DFT results

hydrogen-covered germanium (111) surface, reaction GeH2(g) + H* → GeH3* (insertion in a surface bond) at a surface Ge atom, 1.25 nm² cell by RPBE//r2SCAN+rVV10 (remark: not checked against measurements) → adsorption energy before reaction (negative if bound) -0.31 eV, reaction energy (from the separated reactants to the product) -1.76 eV
hydroxylated monoclinic HfO2(-111), with 2.3 terminal OH and 2.3 bridging OH per nm², reaction O-H* + SiMe3Cl → O-SiMe3* + HCl (first ligand exchange), 1.31 nm² cell by r2SCAN+rVV10 (remark: not checked against measurements) → adsorption energy before reaction (negative if bound) -0.85 eV, reaction energy (from the separated reactants to the separated products) -0.36 eV, reaction energy (from the separated reactants to the adsorbed products, before desorption) -0.97 eV, desorption energy of the gaseous product 0.61 eV
otherwise H-covered Si(001)-2×1, reaction Ge2H6(g) → Ge2H5* + H* (dissociative adsorption) at the two atoms of one dimer (bare Ge and bare Ge), 2.36 nm² cell by r2SCAN+rVV10 (remark: not checked against measurements) → adsorption energy before reaction (negative if bound) -0.53 eV, reaction energy (from the separated reactants to the product) -2.12 eV
Si(111) with every top Si atom bearing a single F, etch step (*Si)3Si• + IF5(g) → (*Si)3SiF + IF4(g) (the dangling bond taking F from IF5), 1.15 nm² cell by HSE06-D3(BJ)//r2SCAN+rVV10 (remark: not checked against measurements) → adsorption energy before reaction (negative if bound) -0.39 eV, reaction energy (from the separated reactants to the separated products) -1.69 eV, reaction energy (from the separated reactants to the adsorbed products, before desorption) -1.78 eV, desorption energy of the gaseous product 0.09 eV
amorphous SiO₂ with 4.1×10¹⁴ OH/cm², reaction O-SiCl3* + H2O → O-SiCl2(OH)* + HCl (co-reactant's ligand exchange; following O-H* + SiCl4 → O-SiCl3* + HCl; the grafted Si is bonded to one O of the surface), 1.45 nm² cell by HSE06-D3(BJ)//r2SCAN+rVV10 (remark: not checked against measurements; one patch of a glass that a learned potential made) → adsorption energy before reaction (negative if bound) -0.52 eV, reaction energy (from the separated reactants to the separated products) 0.02 eV, reaction energy (from the separated reactants to the separated products, at the best site found) -0.20 eV, reaction energy (from the separated reactants to the adsorbed products, before desorption) -0.35 eV, desorption energy of the gaseous product 0.38 eV
otherwise H-covered 4H-SiC(000-1) with bilayer steps, reaction H2(g) + Cl* → H* + HCl(g) (exchange with a surface group; the two bonds swap partners) at a surface Si atom at a step's edge, a neighbouring Si bears H, 2.62 nm² cell by ωB97M-V//r2SCAN+rVV10 (remark: not checked against measurements) → adsorption energy before reaction (negative if bound) -0.06 eV, reaction energy (from the separated reactants to the separated products) 1.00 eV, reaction energy (from the separated reactants to the adsorbed products, before desorption) 0.76 eV, desorption energy of the gaseous product 0.24 eV
hydroxylated monoclinic ZrO₂(-111) with 4.5 bridging OH/nm², reaction O-Zr(NEtMe)3* + H2O → O-Zr(NEtMe)2(OH)* + HNEtMe (co-reactant's ligand exchange; following O-H* + Zr(NEtMe)4 → O-Zr(NEtMe)3* + HNEtMe; the grafted Zr is bonded to two O of the surface), 1.33 nm² cell by ωB97M-V//r2SCAN+rVV10 (remark: not checked against measurements) → adsorption energy before reaction (negative if bound) -1.22 eV, reaction energy (from the separated reactants to the separated products) -0.68 eV, reaction energy (from the separated reactants to the separated products, at the best site found) -0.81 eV, reaction energy (from the separated reactants to the adsorbed products, before desorption) -0.89 eV, desorption energy of the gaseous product 0.20 eV
α-AlF₃(01-12) at the pentacoordinated surface site, ligand transfer F* + AlCl(CH3)2 → CH3* + AlFCl(CH3), which hands CH3 to a top Al atom (originally bonded to 5 F), 1.92 nm² cell by ωB97M-V//r2SCAN+rVV10 (remark: not checked against measurements) → adsorption energy before reaction (negative if bound) -2.14 eV, reaction energy (from the separated reactants to the separated products) 0.84 eV, reaction energy (from the separated reactants to the adsorbed products, before desorption) -1.95 eV, desorption energy of the gaseous product 2.80 eV
β-Si3N4(0001) with 6.0 NH2 and 6.0 NH per nm², reaction N-InMe2* + NH3 → N-InMe(NH2)* + CH4 (co-reactant's ligand exchange; following N-H* + InMe3 → N-InMe2* + CH4; the grafted In is bonded to one N and two NH2 of the surface), 1.50 nm² cell by HSE06-D3(BJ)//r2SCAN+rVV10 (remark: not checked against measurements) → adsorption energy before reaction (negative if bound) -0.40 eV, reaction energy (from the separated reactants to the separated products) -0.49 eV, reaction energy (from the separated reactants to the separated products, at the best site found) -0.63 eV, reaction energy (from the separated reactants to the adsorbed products, before desorption) -0.69 eV, desorption energy of the gaseous product 0.20 eV
monolayer h-BN, reaction HfCl4 → HfCl3* + Cl* (dissociative adsorption), 1.35 nm² cell by RPBE//r2SCAN+rVV10 (remark: not checked against measurements) → adsorption energy before reaction (negative if bound) 0.26 eV, reaction energy (from the separated reactants to the product) 3.34 eV
clean Si(001)-2×1, with one Ga atom in the nearest like top site that isn't bonded to the site, reaction BH3(g) → BH2* + H* (dissociative adsorption) at the two atoms of one dimer (bare Si and bare Si), 2.36 nm² cell by RPBE//r2SCAN+rVV10 (remark: not checked against measurements) → adsorption energy before reaction (negative if bound) -1.65 eV, reaction energy (from the separated reactants to the product) -1.62 eV
hydroxylated β-Ga2O3(010), with 5.8 terminal OH and 5.8 bridging OH per nm², reaction O-GaMe2* + O3 → O-GaMe(OOOMe)* (oxidant's insertion; following O-H* + GaMe3 → O-GaMe2* + CH4; the grafted Ga is bonded to one O and one OH of the surface), 1.37 nm² cell by rev-vdW-DF2//r2SCAN+rVV10 (remark: not checked against measurements; an electron probably moves on adsorption; the surface has already gained unpaired spins) → adsorption energy before reaction (negative if bound) -0.30 eV
pristine Mo(110) surface, reaction CoCp(CO)2 → Co(C5H5)(CO)* + CO* (dissociative adsorption), 1.12 nm² cell by r2SCAN+rVV10 (remark: not checked against measurements) → adsorption energy before reaction (negative if bound) -4.54 eV, reaction energy (from the separated reactants to the product) -4.57 eV, reaction energy (from the separated reactants to the product, at the best site found) -4.97 eV
unpassivated TiN(100) surface, reaction SiH(NMe2)3 → SiH(NMe2)2* + NMe2* (dissociative adsorption), 1.16 nm² cell by r2SCAN+rVV10 (remark: not checked against measurements; its electronic state is in doubt) → adsorption energy before reaction (negative if bound) -1.38 eV, reaction energy (from the separated reactants to the product) -1.25 eV, reaction energy (from the separated reactants to the product, at the best site found) -1.48 eV
hydrogen-covered germanium (001) 2×1 surface, reaction SiCl2(g) + H* → SiHCl2* (insertion in a surface bond) at a surface Sn atom next to Ge, 2.56 nm² cell by HSE06-D3(BJ)//r2SCAN+rVV10 (remark: not checked against measurements) → adsorption energy before reaction (negative if bound) -0.95 eV, reaction energy (from the separated reactants to the product) -2.34 eV
bare α-Al2O3(0001), reaction AlMe3 → AlMe2* + Me* (dissociative adsorption), 1.37 nm² cell by rev-vdW-DF2//r2SCAN+rVV10 (remark: not checked against measurements) → adsorption energy before reaction (negative if bound) -3.65 eV, reaction energy (from the separated reactants to the product, at the best site found) -3.80 eV